Simulation summary

Compound	Space group	Functional	Result
Y6RuCl10	P-1	r²SCAN+rVV10	Bader partial charge averaged over Y sites 1.82 e; Bader partial charge averaged over Ru sites -2.87 e; Bader partial charge averaged over Cl sites -0.80 e
ytterbium ruthenium rhodium silicide Yb<sub>2</sub>Ru<sub>3</sub>RhSi<sub>4</sub>	P-4m2, #115	DFT-r2SCAN	size of the spin moment per ytterbium atom with spin-orbit interaction included 0.22 Bohr magnetons; net spin magnetic moment including spin–orbit interaction 0.39 μB per formula unit